1. Pb₆LaCa (Fm-3m, cubic): DFT-PBEsol (remark: doubtful) energy of mixing ΔE_mix (reference states: LaPb₃ and CaPb₃, both in space group Pm-3m) 4.292 meV/atom